{"compound": "alpha-silicon nitride", "space_group": "P31c", "system": "point defect C_i", "method": "HSE", "remark": "a lower state may be missing; this method missed its lab check", "highest stable charge [e]": 2, "lowest stable charge [e]": -2}
{"compound": "B-tantala", "space_group": "C2/c", "system": "point defect Sc_Ta", "method": "r²SCAN with HSE06 band edges", "remark": "a further charge may be stable", "highest stable charge [e]": 0.00, "lowest stable charge [e]": -2}
{"compound": "CuAu-I Ga0.5Al0.5As", "system": "point defect Cr_Al, alloy with an ordered atomic arrangement", "method": "DD-RSH-CAM", "remark": "this method missed its lab check", "highest stable charge [e]": 1, "lowest stable charge [e]": -1}
{"compound": "substitutional defect Re_W in an unsupported 2H-WTe2 sheet one monolayer thick", "method": "dielectric-dependent range-separated hybrid r²SCAN", "highest stable charge [e]": 1, "lowest stable charge [e]": -1}
{"compound": "rutile tin dioxide", "space_group": "P42/mnm", "system": "point defect Gd_Sn", "method": "HSE", "remark": "a lower state may be missing; the carriers may be the host's own; a charge may not be stable; a further charge may be stable; not checked against measurements", "highest stable charge [e]": 1}
{"compound": "diamond-cubic germanium", "space_group": "Fd-3m", "system": "point defect W_i", "method": "HSE", "remark": "a lower state may be missing; a charge may not be stable; a further charge may be stable; this method missed its lab check", "highest stable charge [e]": 1}
{"compound": "rutile titanium dioxide", "space_group": "P42/mnm", "system": "point defect Se_O", "method": "DD-RSH-CAM", "remark": "a further charge may be stable", "highest stable charge [e]": 6, "lowest stable charge [e]": 0.00}
{"compound": "wurtzite InN", "space_group": "P63mc", "system": "Zr on In's site", "method": "r²SCAN with HSE06 band edges", "remark": "a further charge may be stable; this method missed its lab check", "highest stable charge [e]": 1, "lowest stable charge [e]": 0.00}
{"compound": "zinc-blende InAs", "space_group": "F-43m", "system": "F on As's site", "method": "r²SCAN+rVV10 with HSE06 band edges", "remark": "a charge may not be stable; a further charge may be stable; a lower state may be missing; this method missed its lab check", "highest stable charge [e]": 2}
{"compound": "c-indium(III) oxide", "system": "point defect Ru_i", "method": "r²SCAN with HSE06 band edges", "remark": "a lower state may be missing; a further charge may be stable; the carriers may be the host's own; a charge may not be stable", "highest stable charge [e]": 5}
{"compound": "rhombohedral LAO", "space_group": "R-3c", "system": "point defect Ru_Al", "method": "r²SCAN with HSE06 band edges", "remark": "the carriers may be the host's own; a charge may not be stable", "highest stable charge [e]": 3}
{"compound": "2H-tungsten disulfide", "system": "point defect Gd_W", "method": "HSE", "remark": "not checked against measurements", "highest stable charge [e]": 0.00}
{"compound": "zincblende Ge0.5Si0.5", "system": "point defect B_Ge", "method": "r²SCAN with HSE06 band edges", "remark": "this method missed its lab check", "highest stable charge [e]": 0.00, "lowest stable charge [e]": -1}
{"compound": "GeSi3", "space_group": "P-4m2", "system": "Al on Ge's site, an ordered alloy", "method": "HSE", "remark": "this method missed its lab check", "highest stable charge [e]": 0.00, "lowest stable charge [e]": -1}
{"compound": "trigonal tellurium", "space_group": "P3121", "system": "point defect O_Te", "method": "r²SCAN+rVV10 with HSE06 band edges", "remark": "a charge may not be stable; this method missed its lab check", "highest stable charge [e]": 0.00, "lowest stable charge [e]": -2}
{"compound": "a vacancy of In beside a vacancy of Se in free-standing monolayer InSe", "method": "dielectric-dependent range-separated hybrid r²SCAN", "highest stable charge [e]": 1, "lowest stable charge [e]": -1}